Formula; Space group; System; Functional; Vacuum work function [eV]
Hf5ZrN6 (100) surface; C2/m; film thickness 13.5 Å; PBEsol; 2.41